Computed values

With r²SCAN+U, we obtain for CoAgO2 (space group R-3m) a ΔHf of -0.82 eV atom⁻¹.
With Boltzmann equation in r²SCAN, with S's mass set to 79, we obtain for Cu2ZnSiSe2S2 (space group C2) (temperature: 300, mass of: S, mass: 79.0) an off-diagonal share of the phonon thermal conductivity at 300 K from r2SCAN Boltzmann transport with one atomic species assigned a different mass of 2.34 %, a r2SCAN BTE 4ph share of heat-carrying phonon scattering at T = 300 K with mass substitution on one element of 11.9 %, a mean free path above which phonons carry half of the heat at 300 K (Boltzmann transport equation, r²SCAN, altered mass for one element) of 140.1 nm, a lattice thermal conductivity along the a axis at 300 K from the Boltzmann transport equation in r2SCAN with the atomic mass of one element changed of 5.50 W/m·K, a b-axis lattice thermal conductivity at 300 K (BTE, r2SCAN) with the atomic mass of one element changed of 5.51 W/m·K and a r²SCAN Boltzmann transport lattice thermal conductivity κ_lat along c at 300 K with an artificial mass for one element of 5.55 W/m·K.
With PBEsol with the coupling to phonons, we obtain for In3S4 (space group C2/m) an electronic specific heat coefficient γ of 4.07 mJ/(mol K²).
With Boltzmann equation in PET-MAD, on a structure that the potential relaxed and DFT didn't, we obtain for K2CsAsTe3 (space group P213) (temperature: 300) a coherence fraction κC/κL at 300 K (MLIP, BTE) of 31.42 %, a Γ_4ph/Γ_total of heat-carrying modes (300 K, BTE, ML potential) of 11.9 %, a MLIP-BTE mean free path Λ50 at 50% thermal conductivity accumulation at 300 K of 13.6 nm, an aa component of the lattice thermal conductivity tensor at 300 K (phonon Boltzmann equation, ML interatomic potential) of 0.27 W/m·K, a lattice thermal conductivity along the b axis at 300 K from the Boltzmann transport equation with a machine-learning potential of 0.27 W/m·K and a phonon thermal conductivity along the c axis at 300 K from the BTE with an ML potential of 0.27 W/m·K.
With r²SCAN+rVV10, we obtain for GaBa2RbTe4 (space group Pnma) a bulk modulus K of 25 GPa.
Calculations on TiMnSiO5 (space group P-1) with r²SCAN+U yield a crystal density of 3.81 g/cc and an energy relative to competing phases of 25 meV atom⁻¹.
Calculations on AlBe2AgTe4 (space group I-42m) (temperature: 300) with Boltzmann equation in PET-MAD, on a structure that the potential relaxed and DFT didn't yield a coherence fraction κC/κL at 300 K (MLIP, BTE) of 0.97 %, a Γ_4ph/Γ_total of heat-carrying modes (300 K, BTE, ML potential) of 13.7 %, a MLIP-BTE mean free path Λ50 at 50% thermal conductivity accumulation at 300 K of 132.9 nm, an aa component of the lattice thermal conductivity tensor at 300 K (phonon Boltzmann equation, ML interatomic potential) of 6.98 W/m·K, a lattice thermal conductivity along the b axis at 300 K from the Boltzmann transport equation with a machine-learning potential of 6.98 W/m·K and a phonon thermal conductivity along the c axis at 300 K from the BTE with an ML potential of 5.99 W/m·K.
With HSE06+D3, we obtain for W2Ga16O24Se3S (space group Pm) a calculated VBM–CBM gap of 2.12 eV.
Calculations on CuMgP (space group F-43m) with HSE06 yield a calculated VBM–CBM gap of 1.56 eV.
Calculations on K2Se5 (space group P212121) with G₀W₀@r²SCAN (with r²SCAN's spin-orbit coupling added) yield a smallest direct bandgap in single-shot GW (G₀W₀) with spin–orbit effects of 1.87 eV and a calculated difference between the direct and fundamental band gaps (G0W0+SOC) of 0.03 eV.
Calculations on BaMn2(AsO4)2 (space group R-3) with r²SCAN+U yield a volume of 13.6 Å^3/atom.
With r²SCAN+rVV10, we obtain for Cd2SbAs (space group Pca21) a volume of 26.1 Å^3/atom.
Calculations on MnNi2S3 (space group Imm2) with r2SCAN yield a ΔHf of -0.62 eV atom⁻¹.
With r²SCAN+rVV10, we obtain for GeSi3S8 (space group P-4) (temperature: 300) a κL along the highest-κ direction at 300 K (r2SCAN, BTE) of 10.43 W/m·K, an isotopically pure average lattice thermal conductivity at 300 K (r2SCAN, BTE) of 9.13 W/m·K, a τ_4ph⁻¹/τ_tot⁻¹ for heat-carrying modes (r2SCAN-BTE, T = 300 K) of 8.0 %, a mean free path above which phonons carry half of the heat at 300 K (Boltzmann transport, r²SCAN) of 55.7 nm, a lattice thermal conductivity along the a axis at 300 K from the Boltzmann transport equation with r2SCAN of 8.22 W/m·K and a lattice thermal cond. κ_latt ∥ b (T = 300 K, r2SCAN, Boltzmann eq.) of 8.22 W/m·K.
With r2SCAN, we obtain for the (11-21) surface plane of Cr4CN3 (space group P-6m2) an E_surf of 2.11 J/m^2.
With r²SCAN+rVV10, we obtain for OF8S (space group Cc) a net magnetization of 0.00 Bohr magnetons per atom.
Calculations on TcSc3C4 (space group Immm) with r²SCAN with the coupling to phonons yield a γ (r2SCAN) of 5.73 mJ/(mol K²).
Calculations on BiMgCdAlTe2 (space group P3m1) with r²SCAN+rVV10 yield a net magnetization of 0.00 Bohr magnetons per atom.
With r2SCAN, we obtain for Sc7LiB8O4 (space group P-3m1) a volume of 10.3 Å^3/atom.
Calculations on the (310) surface plane of Pb2CaSr5O8 (space group I-42m) with r2SCAN yield an E_surf of 0.64 J/m^2.
With r²SCAN+rVV10, we obtain for Hf4CuS8 (space group F-43m) a minimum ħω_p over polarizations of 2.66 eV, an intermediate principal plasma energy normalized to the largest of 1, an α_sol (flat surface) of 70 %, a daylight transmittance at a film thickness of 200 nm of 5 %, a localised surface plasmon Q factor (−ε1/ε2) for 555 nm light of 0.00 and a reflectance at 555 nm of 38 %.
Calculations on Tc (space group P63/mmc) with r2SCAN yield a volume of 14.2 Å^3/atom.
Calculations on BeYSi (space group P-6m2) (spin-orbit: if heavy) with r2SCAN yield a r2SCAN electron-phonon resistivity at 300 K in the lowest-resistivity direction, including any SOC correction of 14.79 micro-ohm cm, a resistivity along the most resistive direction divided by that along the least resistive (r²SCAN, any spin-orbit correction included) of 1.32, a phonon-limited resistivity at 77 K from the Ziman formula (r2SCAN, including any spin-orbit correction) of 1.26 micro-ohm cm, a d ln ρe-ph/dT at T = 300 K (r2SCAN, SOC-corrected where applicable) of 0.425 % per K, a Drude relaxation time at 300 K (r2SCAN, with any spin-orbit correction) of 14.5 fs and a r²SCAN intraband plasma frequency with spin-orbit coupling correction, if any of 4.58 eV.
With HSE06, we obtain for Sn3Zn2O8 (space group P63mc) a volume of 12.2 Å^3/atom.
With r²SCAN+U, we obtain for VCrO3 (space group R3c) a bulk modulus K of 229 GPa.
Calculations on barylite-1O (Be2BaSi2O7) with HSE06 yield a calculated VBM–CBM gap of 7.64 eV.
Calculations on Be2ZnSe3 (space group Imm2) (temperature: 300) with r2SCAN yield a c-axis phonon thermal conductivity κph at T = 300 K (Boltzmann transport equation, r²SCAN meta-GGA) of 22.13 W/m·K.
With r²SCAN+D4, we obtain for ZnSi2 (space group P63/mmc) a net magnetization of 0.00 Bohr magnetons per atom.
With r2SCAN, we obtain for B7O3N5 (space group R3m) a ΔHf of -1.58 eV atom⁻¹.
Calculations on CuBS2 (space group I-42d) (carriers: both) with a thermal average over PBEsol's bands (fitted to HSE06's, with spin-orbit coupling) yield an electron conductivity effective mass (HSE06) of 0.420 m_e and a valence-band conductivity effective mass based on HSE06 bands of 0.812 m_e.
Calculations on NbLiN2 (space group I41/amd) with r2SCAN yield a net magnetization of 0.00 Bohr magnetons per atom.
Calculations on Bi2Ti2O7 (space group P21) with r2SCAN yield a ΔHf of -2.41 eV atom⁻¹.